Crystal & Theory & Shortest bond from adsorbate Al to surface W [Å] & Al-F bond length within the adsorbate [Å] \\
\hline
AlF adsorbed on the W(110) surface & rev-vdW-DF2 & 2.63 & 1.66 \\